- Cu₃PtSr₂As₄ (P4̄m2): DFT-r2SCAN reflectivity at 450 nm 34 %, reflectivity at 550 nm 32 %, reflectivity at 633 nm 45 %, reflectivity at 650 nm 48 %
- Ni₃Y₃Ge (C2/m): DFT-r2SCAN reflectivity at 450 nm 50 %, reflectivity at 550 nm 56 %, reflectivity at 633 nm 59 %, reflectivity at 650 nm 59 %
- Y3CTe2 (Immm): r2SCAN+rVV10 reflectivity at 450 nm 34 %, reflectivity at 550 nm 35 %, reflectivity at 633 nm 32 %, reflectivity at 650 nm 31 %
- SrRh(BO3)2 (R-3): DFT-r2SCAN reflectivity at 450 nm 18 %, reflectivity at 550 nm 16 %, reflectivity at 633 nm 14 %, reflectivity at 650 nm 14 %